DFT results

- a free-standing (011) film of 8 cation layers cut from polar orthorhombic (Pca21) ZrO2, polar axis c, with 1 × (O added as a peroxide) on each face per 38 Å² cell, faces named by its polarization as cut: HSE06 on r2SCAN+rVV10 geometries (remark: not checked against measurements) parent-crystal ΔE vs. bulk monoclinic (P21/c) 62.7 meV per cation
- freestanding (001)-oriented HfO2 thin film 2 cation layers thick, cut from the ferroelectric orthorhombic Pca2_1 phase, 26 Å² surface cell with 1 F⁻ attached to the positive face and F on 1 of the negative face's O sites, polar along [001], faces identified by polarization as cut: LDA on r2SCAN+rVV10 geometries (remark: not checked against measurements) parent-crystal ΔE vs. bulk monoclinic (P21/c) 48.6 meV per cation
- a free-standing (110) film of 6 cation layers cut from tetragonal (P42/nmc) Hf0.5Zr0.5O2, indexed on a 3.6 × 3.6 × 5.2 Å cell, Hf and Zr in alternate planes, 2×1 cell, bare, held to its symmetry: LDA on r2SCAN+rVV10 geometries (remark: not checked against measurements) parent-crystal ΔE vs. bulk monoclinic (P21/c) 84.7 meV per cation